- AgMgBa(001) surface [Pnma, #62], 4.5 Å film: DFT-HSE06 DOS near E_F (about ±0.2 eV) 0.748 states/eV per atom
- SnCuCa(10-10) surface [P-62m, #189], 12.7 Å film: DFT-PBEsol E_surf 1.00 J/m²
- Cr3Si [Pm-3n]: PBEsol+DMFT max. long-lived d moment (PM state) 0.165 Bohr magnetons, maximum instantaneous local moment of a d shell 1.920 Bohr magnetons
- SrCaSi [F-43m]: vdW-DF-C09 hole effective mass (harmonic mean over directions) 0.592 m_0
- ordered W0.5Mo0.5Se1.5Te0.5 [P-3m1, #164], phosphorus substituting for selenium (site 1 of 3), 1 in 24: r2SCAN+D3(BJ) calculated occupied-unoccupied gap 0.000 eV, calculated maximum gap around the Fermi energy 0.254 eV
- AlCuMg2, (0001) film, about 13 Å thick (on the ordered crystal's own axes): DFT-PBEsol work function 2.87 eV
- ordered Hf0.5Zr0.5O2(110) surface [I4_1/amd, #141], 7.1 Å film: N12 (remark: doubtful: it includes the strain energy of another functional's geometry) E_surf 1.20 J/m²
- ZnLi2SiSe2Te2 [C2, #5]: DFT-PBEsol average distance between Se and its 4 nearest neighbours 2.444 Å
- Zr5Hf2C3N4 [Cm, #8], neutral nitrogen vacancy defect (site 4 of 4), 42-atom cell, from the pure elements: DFT-HSE06 (remark: doubtful: it includes the strain energy of another functional's geometry) energy of formation 2.98 eV
- CdCa2I6 [C2/m, #12], neutral calcium vacancy defect, 27-atom cell: r2SCAN+rVV10 calculated maximum gap around the Fermi energy 2.082 eV, calculated occupied-unoccupied gap 0.545 eV
- stannite HgCu2GeTe4: DFT-HSE06 calculated band-gap energy 0.36 eV
- VBa2PO7 [Cm, #8], neutral interstitial hydrogen, 33-atom cell, from the pure elements: DFT-HSE06 energy of formation 0.00 eV